Compound	Symmetry	Case	Functional	Result
Fe2Co8Ni5Pd	Cm, monoclinic	-	r²SCAN	mass per unit volume 9.176 g/cm³; mean nearest-neighbour distance 2.452 Å; a-axis lattice constant 8.619 Å; lattice parameter b 5.020 Å; lattice parameter c 8.695 Å; angle between the a and c axes of the conventional cell 109.0 deg
W3GeSi5	-	thin (110)-oriented layer, t ≈ 9 Å, outermost Ge atoms replaced with Pd	r²SCAN	mean density of states in a window of roughly ±0.2 eV centred on EF 0.474 states/eV per atom